Calculated properties

## corundum (aluminum(III) oxide), Ca at the Al position paired with La at the Al position, charge 0, spin 1/2, about C1 symmetry, nucleus: Ca with 6 O at 2.03 to 2.47 Å, part of the defect, 2.47 Å from the atom with the most spin
DFT-HSE06 results
remark: the isotropic part lacks core polarization
principal ⁴³Ca hyperfine value (smallest in size): 3.68 MHz
principal ⁴³Ca hyperfine value (middle in size): 4.25 MHz
principal ⁴³Ca hyperfine value (largest in size): 4.43 MHz